Calculated properties

Q: What does PBEsol give for a film, in (101) orientation, of RuIrCu (around 10 Å in thickness)?
A: The DOS within ~0.2 eV of E$_{F}$ is 0.992 states/eV per atom.

Task: estimate the r2SCAN result for Y3PdZn3Si2 (space group P-62m).
Answer: V/N 19.2 Å3/atom

Task: estimate the HSE06 result for Sb substituting for As in La4GeAs2 (space group I-42d) (1 in 8).
Answer: DOS within ~0.4 eV of E$_{F}$ 0.722 states/eV per atom

Task: estimate the optB88-vdW result for a (010) slab of Sc$_{4}$FeBi (space group C2/c, no. 15) (12.4 Å slab) (remark: doubtful: it includes the strain energy of another functional's geometry).
Answer: E$_{surf}$ 0.80 J/m2

Q: What does LDA give for neutral antisite Ga on the P sublattice (Ga$_\text{P}$) (site 1 of 4) in InGa$_{7}$P$_{7}$As (space group Cm, no. 8) (relative to the pure elements, supercell of 32 atoms) (remark: doubtful: it includes the strain energy of another functional's geometry)?
A: The E$_{form}$ is 2.36 eV.

Q: What does SG4 give for Pb incorporated on the As sublattice (Pb$_\text{As}$) in β-As$_{2}$Te$_{3}$ (space group R$\bar{3}$m, no. 166) (substituted fraction x = 1/14)?
A: The calculated widest gap in the density of states around E$_{F}$ is 0.358 eV and the calculated energy gap between occupied and unoccupied states is 0.000 eV.
In the lab, undoped As2Te3 (monoclinic, C2/m) shows a band gap of 1.0 eV (0 K).

Task: estimate the AM05 result for a neutral Cu interstitial (Cu$_\text{i}$) in HfCu$_{2}$Al (space group P6$_{3}$/mmc, no. 194) (supercell of 32 atoms).
Answer: DOS within ~0.4 eV of E$_{F}$ 0.349 states/eV per atom

Q: What does HSE12s give for a (110) slab of CsH$_{2}$N (space group P2$_{1}$/m, no. 11) (9.6 Å slab)?
A: The calculated band-gap energy is 2.86 eV.

Task: estimate the PBEsol result for a (010) slab of Ga$_{3}$NAsSb (space group Cm, no. 8) (7.6 Å slab).
Answer: ionization potential (IP) 4.96 eV

Q: What does r2SCAN give for Na incorporated on the Ga sublattice (Na$_\text{Ga}$) (site 1 of 3) in Ga$_{7}$Te$_{10}$ (space group R32, no. 155) (substituted fraction x = 1/14)?
A: The unit-cell parameter a is 14.73 Å, the lattice constant c is 18.07 Å, the mean distance between the dopant and its 4 nearest neighbours is 3.158 Å and the relative change in mean atomic volume is 2.205 %.

Q: What does PET-OMat-S (machine-learned potential) give for a neutral As vacancy (V$_\text{As}$) in Sc$_{3}$CAs (space group Cmcm, no. 63) (relative to the pure elements, supercell of 30 atoms)?
A: The E$_{form}$ is 3.50 eV.

Q: What does r2SCAN give for a neutral Cu vacancy (V$_\text{Cu}$) (4-fold site) in SrCu$_{7}$O$_{12}$ (space group Im$\bar{3}$, no. 204) (supercell of 40 atoms)?
A: The DOS within ~0.4 eV of E$_{F}$ is 0.546 states/eV per atom.

Q: What does rev-vdW-DF2 give for TiNbSi4 (space group F222)?
A: The DOS within ~0.2 eV of E$_{F}$ is 0.261 states/eV per atom.

Q: What does LDA give for a (100) slab of WMoCr (space group P4/nmm, no. 129) (6.1 Å slab)?
A: The calculated band-gap energy is 0.00 eV.

Q: What does PBEsol give for a (11$\bar{2}$0) slab of CsAuF$_{6}$ (space group R$\bar{3}$m, no. 166) (4.0 Å slab)?
A: The E$_{surf}$ is 0.07 J/m2.

Task: estimate the PET-OMAD-S (machine-learned potential) result for Sc2W2C3 (space group C2/m).
Answer: V/N 12.5 Å3/atom